{"formula": "ZnPdNbTi", "sg": "P4mm", "case": "neutral Pd-on-Nb antisite defect, relative to the pure elements, supercell of 32 atoms", "xc": "r2SCAN+D3(BJ)", "ΔE_f [eV]": -0.37}